{"compound": "AlCu", "space_group": "P4/mmm", "method": "PBE+D3", "average DOS within approximately ±0.4 eV of the Fermi level [states/eV per atom]": 0.307}
{"compound": "L12 NbRu3", "space_group": "Pm-3m", "method": "GGA-PBE", "average DOS within approximately ±0.4 eV of the Fermi level [states/eV per atom]": 1.113}
{"compound": "Nb2AsP", "space_group": "Imm2", "method": "GGA-PBEsol", "average DOS within approximately ±0.4 eV of the Fermi level [states/eV per atom]": 0.275}
{"compound": "GeSi₆C₆Sn", "space_group": "Cm", "system": "neutral V_Si center (site 3 of 6), 42-atom simulation cell", "method": "revPBE", "average DOS within approximately ±0.4 eV of the Fermi level [states/eV per atom]": 0.199}
{"compound": "V₅B₂Si T2 phase", "system": "C_B center, with 12.5% carbon", "method": "PW91", "average DOS within approximately ±0.4 eV of the Fermi level [states/eV per atom]": 0.433}
{"compound": "Ta3Mo2CrN6", "space_group": "P3m1", "method": "GGA-PBEsol", "average DOS within approximately ±0.4 eV of the Fermi level [states/eV per atom]": 0.435}
{"compound": "SnSi₃", "space_group": "Pmma", "method": "LDA", "average DOS within approximately ±0.4 eV of the Fermi level [states/eV per atom]": 0.132}
{"compound": "Ru3Rh", "space_group": "P-6m2", "system": "under -0.5% of biaxial strain in the (0001) plane", "method": "r²SCAN", "average DOS within approximately ±0.4 eV of the Fermi level [states/eV per atom]": 0.878}
{"compound": "Ti₃Ni₄", "space_group": "R3̄", "method": "r²SCAN", "average DOS within approximately ±0.4 eV of the Fermi level [states/eV per atom]": 0.802}
{"compound": "6R-TaS2", "space_group": "R3m", "system": "Br substituting for S (site 4 of 4), 1 in 16", "method": "r2SCAN+rVV10", "average DOS within approximately ±0.4 eV of the Fermi level [states/eV per atom]": 0.403}
{"compound": "Zr₄SiN₃", "space_group": "P2/m", "method": "AM05", "average DOS within approximately ±0.4 eV of the Fermi level [states/eV per atom]": 0.397}
{"compound": "W₃GeSi₅", "space_group": "Fmm2", "method": "LAK", "average DOS within approximately ±0.4 eV of the Fermi level [states/eV per atom]": 0.100}